formula  space group  system  method  remark  highest optical phonon frequency at Γ [cm^-1]
ZrIrCoAl  F-43m  ε_biax = +2.4% in the (001) plane  MACE-MPA-0 (machine-learned potential)  without LO-TO splitting  298
Ba2CuIn  Fm-3m  -  PET-OMAD-S (machine-learned potential)  without LO-TO splitting  96
Cu4Fe2SiGeS8  Pm  -  SevenNet-l3i5 (machine-learned potential)  without LO-TO splitting  464
YSi2  P6/mmm  uniaxially strained by -0.8% along [0001]  PBEsol  without LO-TO splitting  413